Computed values

α-cristobalite SiO2(101) with 4.9 single silanols per nm², O atom (in C2H7HfO3Zn; bonded to H and Hf; accepting an H bond from O) of the adsorbed product of the step Hf-O-H* + ZnEt2 → Hf-O-ZnEt* + C2H6 (earlier: HfCl4 binds at O-H and loses Cl as HCl, then H2O replaces the grafted group's Cl with OH, releasing HCl (three times)), coverage 0.61 per nm² by r2SCAN ΔSCF on r2SCAN+rVV10 geometries (remark: not checked against measurements; the product may have lower forms) => ΔBE(O 1s) vs. gas-phase H$_{2}$O (reference O bonded to 2 H) -2.17 eV, initial-state O 1s chemical shift referenced to O bonded to 2 H atoms in the free H$_{2}$O molecule 0.37 eV, final-state relaxation contribution to the O 1s chemical shift from oxygen bonded to 2 hydrogen atoms in the free H$_{2}$O molecule -2.54 eV
SiMe2Cl2 adsorbed on bare C54-TiSi2(001), coverage 0.64 per nm², reacted: split into SiC2H6Cl (on Si and Ti) and Cl (on Ti), 1 Si-Cl bond opened by optB88-vdW (remark: not checked against measurements; the thin slab distorts; the surface is metastable, as it has a lower form; other products may be lower) => adsorption energy with surface reaction, referenced to the gas-phase molecule (exothermic negative) -2.34 eV
reaction HI* → H* + I* on Al-terminated θ-CuAl2(001) precovered with 10.9 F per nm², 1.46 nm² of surface per periodic cell by rev-vdW-DF2 (remark: this method missed its lab check on clean surfaces' barriers; the layer has a lower arrangement that the search missed; the surface itself rearranges; counts from the reactant's rearranged layer; the top may be too high, as its layer is in a higher form than the reactant's; the search may have missed a lower arrangement of the layer; may include a further rebuilding of the surface; any barrier to entering the layer is left out; only an estimate, as no saddle converged; the top lies below the separated reactants or products) => saddle-point energy with respect to the gaseous reactant -0.06 eV
ZrO$_{2}$ with the monoclinic P21/c structure, Ca acceptors on 3.12% of the cation sublattice, O-site vacancies (1.56%) providing charge compensation, coherent with the (001) plane of the polar phase at +2% biaxial strain, in its own most stable orientation, one SQS supercell (Zr$_{31}$CaO$_{63}$) by r2SCAN+rVV10 => average effective coordination number of Ca 5.9, d$_{mean}$(Ca), bond length 2.273 Å, average effective coordination number of Zr 6.6, d$_{mean}$(Zr), bond length 2.137 Å, average effective coordination number of O 3.4, d$_{mean}$(O), bond length 2.142 Å
hydroxylated α-Al$_{2}$O$_{3}$(0001) slab bearing 15.3 bridging OH per square nanometer of surface, loss peak (mostly the O-H stretch of OH bonded to two Al; the higher in wavenumber of 2 such) in the infrared difference spectrum (after less before, reacting groups only, field normal to the surface, 20 cm-1 line width) of the step O-H* + MoF6 → O-MoF5* + HF, cell covering 1.4 square nanometres by r2SCAN+rVV10 (remark: not checked against measurements; the product may have lower forms) => IR band strength lost per cell, taken as that of one line with the same peak amplitude 38 km/mol
Cu(111) (clean), band of the S-C stretch of CH2 bonded to C and S (mixed with the skeletal bend at CH2 bonded to C and S; one mode per cell) at the reacting site after the step EtSH → SEt* + H* (EtSH dissociates at a bond to H), cell covering 0.9 square nanometres by rev-vdW-DF2 (remark: not checked against measurements; the product may have lower forms) => absolute IR intensity A per cell (E-field perpendicular to the surface) 0.3 km/mol
amorphous ternary oxide containing gallium and zinc in a mole ratio of 5 to 1, O atom (of a hydroxyl; neighbours Ga at 1.95 Å (which has 4 O), Ga at 1.99 Å (5 O); H at 0.977 Å; 0.98 Å from the defect) at interstitial H (charge +1; as a hydroxyl; nearest metals Ga at 2.5 Å, Ga at 2.5 Å, Zn at 2.6 Å, Zn at 2.9 Å and Ga at 3.1 Å) by HSE06 ΔSCF on r2SCAN geometries (remark: a learned potential made the glass; without the cell's charged background, about 0.2 eV higher per unit of positive charge) => O 1s XPS binding energy shift vs. the mean over O atoms in the defect-free film 1.76 eV
amorphous In-Ga-Zn-O (In:Ga:Zn = 1:1:4), Zn atom (bonded to 4 O; 3.12 Å from the defect) at an O vacancy (charge 0; the missing O was bonded to 1 In, 1 Ga and 1 Zn; nearest metals In at 1.1 Å, Zn at 1.8 Å, Ga at 2.9 Å, Zn at 3.1 Å and Zn at 3.3 Å) by r2SCAN meta-GGA (remark: such values missed their lab check; a learned potential made the glass) => C_Q(⁶⁷Zn) -12.8 MHz, quadrupolar asymmetry 0.73
wurtzite AlN alloyed with Zn and Si at 4.17% and 4.17% of the cation sites, respectively, zero pressure, one Al$_{44}$Zn$_{2}$Si$_{2}$N$_{48}$ SQS, single-domain state by HSE06 hybrid DFT (remark: the same calculation in r2SCAN+rVV10 missed its lab check) => piezoelectric coefficient d$_{33}$ 5.0 pm/V, piezoelectric coefficient d$_{31}$ -2.1 pm/V, piezoelectric coefficient d$_{15}$ -2.7 pm/V, d33,f (clamped film, along c) 3.84 pm/V
trimethyl(pyrrolidino)silane adsorbed on TiN(111), with a full layer of O in the places of the next N, adsorbed without dissociation, 1.08/nm² by rev-vdW-DF2 (remark: an idealized termination; a bond of the surface opens) => shortest N_ads–Ti_surf bond distance 2.10 Å
amorphous ternary oxide containing indium and zinc in a mole ratio of 1 to 5, Zn atom (bonded to 4 O at 1.96 to 2.04 Å), pristine structure from quench run 1 by HSE06 on r2SCAN geometries (remark: such values missed their lab check; a learned potential made the glass) => C_Q(⁶⁷Zn) 25.6 MHz
gas-phase reaction Si(CH3)3(OCH3) + SiH3OH → Si(CH3)3(OSiH3) + CH3OH, second reactant: a molecular model of a lone silanol, in its smallest model; surface modeled: silica by r2SCAN-D4//ωB97X-D3(BJ) (remark: not checked against measurements) => activation enthalpy ΔH‡ at 298 K for the singlet pathway from isolated reactants 94.5 kJ mol⁻¹
non-crystalline SiBCN with 8 atom % H (represented by Si$_{28}$B$_{24}$N$_{54}$C$_{8}$H$_{10}$), reaction Si-C + NH3 → Si-NH2 + H-C of one molecule with one Si-C bond, attack on Si bonded to 3 N and 1 C, cleaving one 1.93 Å bond to C that carries 2 B and 2 Si, at 95°, 112° and 129° to that bond, site chosen for low TS energy by transition-state theory on r2SCAN+rVV10 (remark: not checked against measurements; the glass is a bond-switching model; this glass's gap and easiest reactions may be those of defects; may be several orders of magnitude too high; no tunnelling or back reaction) => lg k at 25 °C (rate constant k in s⁻¹, reactant molecule already beside the bond) -6.8, log₁₀ k$_{eff}$ (effective rate per bond in s⁻¹, equilibrium with 1 bar gas, 25 °C) -6.8
gas-phase reaction SiH3(NEt2) → SiH2 + HNEt2 by transition-state theory on PBE0-D3(BJ) (remark: not checked against measurements; the saddle lies below the separated products) => base-10 logarithm of the high-pressure limiting rate constant (in s⁻¹) at 200 °C -15.7, base-10 logarithm of the high-pressure limiting rate constant (in s⁻¹) at 300 °C -10.6, base-10 logarithm of the high-pressure limiting rate constant (in s⁻¹) at 400 °C -7.0
baddeleyite-type HfO$_{2}$, Ir$_{\mathrm{Hf}}$, total spin moment of 3 μB in the +2 charge state and 2 μB in the +1 charge state, with a metastable structure in the +1 charge state by HSE06 hybrid DFT (remark: the spin is unsure) => configuration-coordinate difference ΔQ between the q = +2 and q = +1 equilibrium geometries 2.27 amu^½ Å, largest shift in atomic position between the relaxed +2 and +1 charge states 0.18 Å
gas-phase reaction Ga(triaz) → Ga + triaz, triaz: 1,3-diisopropyltriazenido by PBE0-D3(BJ) => d$_{min}$(Ga-N) to the leaving ligand in the reactant 2.150 Å, max. Ga-N bond length, leaving ligand in reactant 2.157 Å, total Wiberg-Mayer bond order to the leaving ligand 1.09, QTAIM charge of the leaving ligand in the reactant -0.65 e, D$_{e}$ to unrelaxed fragments 358 kJ mol⁻¹
lone V atom on a substrate-free pristine GaSe single layer, in its adsorbed configuration by r2SCAN+rVV10 (remark: this method missed its lab check) => distance of the atom from the monolayer mid-plane 3.98 Å
bare Mo(110) slab, reaction MoCl5 → MoCl4* + Cl* at a full inhibitor layer of pyrrole (bound by pyrrole → C4H4N* + ½ H2; 4.6 per nm²), less one molecule per cell,, cell footprint 1.54 nm² by r2SCAN+rVV10 (remark: not checked against measurements; other bonds change too; the inhibitors move aside, over an unknown barrier) => ΔE$_{r}$ for forming the adsorbed products from the non-interacting reactants -3.57 eV
amorphous In-Ga-Zn-O (In:Ga:Zn = 3:1:2), O atom (bonded to 1 Ga and 3 Zn; 3.28 Å from the defect) at an O vacancy holding one H (charge +1; as H on metal; the missing O was bonded to 3 In and 1 Zn; nearest metals Zn at 1.8 Å, In at 2.1 Å, In at 2.5 Å, In at 2.6 Å and Zn at 3.6 Å) by HSE06 on r2SCAN geometries (remark: such values missed their lab check; a learned potential made the glass) => nuclear quadrupole coupling constant C_Q of ¹⁷O -2.09 MHz
gas-phase dissociative ionization e⁻ + BH2(OtBu) → BH2 + OtBu⁺ (rearranged) + 2 e⁻ by r2SCAN-D4//ωB97X-D3(BJ) (remark: not checked against measurements) => thermodynamic threshold energy at 0 K 11.64 eV
unimolecular decomposition PdOCl⁻ → Cl⁻ + PdO in vacuum by ωB97M-V//ωB97X-D3(BJ) (remark: not checked against measurements) => fragmentation energy at 0 K 2.57 eV
reaction Ru(acac)* + O* → Ru(CH3C(O)CHC(CH2)O)* + OH* on Ru(0001), acac: acetylacetonate by harmonic transition-state theory on r2SCAN+rVV10//rev-vdW-DF2 (remark: the same calculation in rev-vdW-DF2 missed its lab check on barriers) => log10 k$_{fwd}$ (s⁻¹ per site, unit coverages) at 200 °C -0.9, log10 k$_{fwd}$ (s⁻¹ per site, unit coverages) at 300 °C 1.3, log10 k$_{fwd}$ (s⁻¹ per site, unit coverages) at 400 °C 3.0, log10 of the reverse reaction rate per site in s⁻¹ at unit coverages and 300 °C 0.7
rutile TiO2 with 2 La for Ti and 1 O vacancy in 16 formula units, lowest arrangement found, stress-free, space group P1, the ideal rutile cell's axes a ≤ b, single domain at 0 K and fixed strain by r2SCAN+rVV10 with PBEsol's Born charges and ε∞ (remark: this method missed its lab check; the rutile cell is partly reconstructed; the rutile cell can't hold a distortion that may lower it; undoped rutile TiO2 comes out much too soft) => smallest principal component of the static permittivity tensor 35.8, middle eigenvalue of ε$_{static}$ 71.6, static relative permittivity ε$_{r}$ (maximum principal value) 81.1
alpha-GeTe, Cr$_{\mathrm{i}}$ by r2SCAN+rVV10 with HSE06 band edges (remark: a lower state may be missing; spin-orbit coupling matters here, and is left out; less sure for a partly filled d or f shell; this method missed its lab check) => (1+/0) donor level above the valence band 0.70 eV, (1+/0) donor level below the conduction band 0.02 eV